{"compound": "Li6Pd2O7", "space_group": "P-1", "method": "r2SCAN shifted to the HSE06 gap", "n∞": 2.40, "ε_inf": 5.74, "index of refraction at 589 nm": 2.65, "long-wavelength Δn": 0.242, "optical anisotropy Δn (589 nm)": 0.387, "direct-transition absorption onset at α = 1 × 10⁴ cm⁻¹ [eV]": 2.62}
{"compound": "Rb3La2CeS6", "space_group": "C2/m, monoclinic", "method": "r2SCAN+rVV10 shifted to the HSE06 gap", "n∞": 1.98, "ε_inf": 3.91, "index of refraction at 589 nm": 2.03, "long-wavelength Δn": 0.086, "optical anisotropy Δn (589 nm)": 0.098, "Abbe number": 26}